DFT results

r2SCAN+rVV10 gives the etch step (*Ge)(*Si)SiCl2 + HCl(g) → (*Si)SiCl3 + *GeH (HCl breaking the Si-Ge back bond; once the site has reacted with 1 Cl2; Ge in place of one of the site's Si neighbours) on (2×1) Si(100) with Cl on every dimer atom, one each (in-plane supercell area: 1.18 nm2) (remark: includes the strain of a crowded layer) a silicon-chlorine distance in the transition-state geometry, for the bond that forms of 2.44 angstrom, a germanium-hydrogen distance in the transition-state geometry, for the bond that forms of 2.10 angstrom, a Cl-H separation at the saddle point (bond broken in the reaction) of 1.38 angstrom, a Si-Ge separation at the saddle point (bond broken in the reaction) of 3.18 angstrom and a lower bound on the barrier's imaginary frequency along the reaction coordinate at the transition state of 332 cm^-1.